Simulation summary

Li2AgSb [Cmcm], +1.6% biaxial strain in the (001) plane by LDA => energy difference ΔE with respect to the unstrained lattice 2.156 meV per atom, mean in-plane stress (negative in compression) 1.105 GPa
In2Ga3P2As3 [Cm], +0.5% biaxial strain in the (010) plane by PBEsol => energy difference ΔE with respect to the unstrained lattice 0.468 meV per atom, mean in-plane stress (negative in compression) 0.696 GPa